Computed values

OFR2 gives Sc6HfZr (#25) a computed band gap Eg of 0.00 eV. LDA gives HfPt4S2Se8 (#8) a computed band gap Eg of 0.00 eV. HSE06 predicts that Ti3MoCo2SiGe2 (#6) has a computed band gap Eg of 0.00 eV. HSE06 predicts that Y4N2BrCl5 (#8) has a computed band gap Eg of 3.14 eV. HSE06 predicts that CaCu2In(001) surface (#51) (14.3 Å thick film) has a computed band gap Eg of 0.00 eV. HSE06 gives RbCaCl3(101) surface (#127) (8.7 Å thick film) a computed band gap Eg of 6.08 eV. HSE06 gives a (100) film of Rh3Sn4 (about 12 Å thick, with Cu for the outermost Rh) a computed band gap Eg of 0.00 eV. HSE06 predicts that LaAu2Ag2(100) surface (#139) (8.0 Å thick film) has a computed band gap Eg of 0.00 eV.